Calculated properties

r²SCAN+rVV10 run on cinnabar-type HgSe [P3221], Na substituting for Hg, 1 in 12 finished: substitutional energy = -0.75 eV
rev-vdW-DF2 run on AgAuCuSn [P3m1], (112̄0) face, slab thickness = 4.2 Å (remark: doubtful) finished: electronic density of states near the Fermi level (within about 0.2 eV) = 0.349 states/eV per atom
hybrid DFT (HSE06) run on Rb₂AsSnH [P2₁/m] finished: theoretical band gap = 1.08 eV
DFT-PBEsol run on Np₂Ni₂In [P4/mbm] (remark: not the ground state) finished: electronic density of states near the Fermi level (within about 0.4 eV) = 2.701 states/eV per atom, spin polarisation of the electronic states near the Fermi level = 73.49 %, largest local magnetic moment (spin contribution) = 3.152 μB
PBEsol+D3(BJ) run on lautite (CuAsS), lead atom occupying an arsenic lattice site, 1 of 16 replaced finished: electronic density of states near the Fermi level (within about 0.4 eV) = 0.162 states/eV per atom
DFT-PBEsol run on Mn₆FeGaN₂ [Fm3̄m], oxygen atom occupying a nitrogen lattice site, 1 of 8 replaced finished: electronic density of states near the Fermi level (within about 0.4 eV) = 0.946 states/eV per atom, spin polarisation of the electronic states near the Fermi level = -5.31 %, cell spin magnetic moment = 2.352 μB, largest local magnetic moment (spin contribution) = 2.513 μB
DFT-PBEsol run on Co₄ZnGa₃ [P4/mmm], neutral gallium-on-cobalt antisite defect (next to 4 Ga and 4 Zn), 32 atoms per supercell finished: average displacement of first-nearest-neighbor atoms away from the defect site = 0.103 Å, maximum displacement of a host atom from its unrelaxed position = 0.146 Å
hybrid DFT (HSE06) run on Cs₃GaF₆ [R3̄] finished: formation enthalpy = -2.90 eV/atom
PBEsol+DMFT run on orthorhombic CuGeO₃ [Pmma], nickel atom occupying a copper lattice site, 1 of 6 replaced (remark: not the ground state) finished: maximum dynamically screened moment of a d shell in the paramagnetic state = 1.868 μB, max. instantaneous d moment = 1.903 μB
SCAN+rVV10 run on YZnGeN3 [Cc], neutral N vacancy (next to 1 Ge, 2 Y and 1 Zn), 36-atom cell finished: cell spin magnetic moment = 1 μB, largest local magnetic moment (spin contribution) = 0.108 μB
DFT-PBEsol run on Bi₂OS₂ [Ibam], lead atom occupying a bismuth lattice site, 1 of 12 replaced finished: unit-cell edge length a = 6.870 Å, cell length b = 10.91 Å, cell length c = 5.658 Å, average nearest-neighbor distance at the 2-coordinate dopant site = 2.469 Å, volume change per atom = -0.126 %
DFT (r2SCAN) run on Ca₃Ir₂Si₄ [C2/m], neutral iridium-on-silicon antisite defect (next to 3 Ir), 27 atoms per supercell finished: electronic density of states near the Fermi level (within about 0.4 eV) = 0.432 states/eV per atom
hybrid DFT (HSE06) run on Ba₃SrSn₂O₈ [Amm2] finished: calculated density = 6.422 g cm⁻³, avg. NN distance rNN = 2.209 Å, unit-cell edge length a = 5.842 Å, cell length b = 5.842 Å, cell length c = 13.11 Å, average distance between Ba and its 9 nearest neighbours = 2.849 Å
hybrid DFT (HSE06) run on NaLi₃H₄Se₄ [P2] finished: mh* (harmonic average over directions) = 0.944 m0, arithmetic mean of the Voigt and Reuss shear moduli = 5.72 GPa, VRH-averaged elastic modulus E = 15.34 GPa, highest zone-center phonon frequency of the computed cell = 2404 cm^-1, Poisson's ratio from the Hill-averaged bulk and shear moduli = 0.340, longitudinal wave velocity of the polycrystalline aggregate = 3.064 km/s
DFT (r2SCAN) run on HfTiS4, Ta substituting for Hf in a sheet, 1 in 6 finished: unit-cell edge length a = 3.521 Å, cell length b = 6.096 Å, distance between the outermost atomic planes = 2.909 Å, average nearest-neighbor distance at the 6-coordinate dopant site = 2.452 Å, relative change in area per atom = -1.315 %
DFT-PBEsol run on TiMn2Ga5 [I4/mmm], (100) surface, 3.8 Å film finished: avg. NN distance rNN = 2.568 Å, geometric slab thickness excluding atomic radii = 2.166 Å, min. internuclear distance = 2.540 Å